Computed values

r²SCAN+rVV10 gives the reaction CH3* + H* → CH4(g) (recombinative desorption) at two neighbouring top atoms (Si-CH3 and Si-H) on 4H-SiC(0001) (rest of the surface covered with H) (0.98 nm² cell) (remark: not checked against measurements; includes a rearrangement after desorption) an energy of desorption of the volatile reaction product of -0.30 eV.
r²SCAN+rVV10 predicts that the reaction O-H* + Hf(NMe2)4 → O-Hf(NMe2)3* + HNMe2 (first ligand exchange) on GaN(0001), with OH on three in four of the top Ga atoms and H2O on the rest (1.05 nm² cell) (remark: not checked against measurements; includes a rearrangement after desorption; other bonds change too; the polar slab has an unscreened field) has a desorption energy of the volatile product of -0.66 eV.
HSE06-D3(BJ)//r²SCAN+rVV10 predicts that the reaction O-H* + CoCp2 → O-Co(C5H5)* + CpH (first ligand exchange) on α-Al2O3(0001), hydroxylated, 15.3 bridging OH groups/nm² (1.37 nm² cell) (remark: not checked against measurements; includes a rearrangement after desorption; its electronic state is in doubt) has a desorption energy of the volatile product of -0.90 eV.
r²SCAN+rVV10 gives the etch step (*O)SiF3 + HCOOH(g) → *OH + SiF3(OCHO)(g) (HCOOH breaking the last Si-O back bond; once the site has reacted with 2 HF) on amorphous SiO2 surface with a coverage of 4.1 OH/nm² (at the Si that starts bonded to F at 1.56, F at 1.57, F at 1.57 and O at 1.60 Å, whose 1.60 Å bond breaks, 1.45 nm² cell) (remark: not checked against measurements; a better way to the gas may need less; one patch of a glass that a learned potential made; one site of one small amorphous model; the surface is metastable, as it has a lower form) an E_des of the gaseous product of 0.45 eV.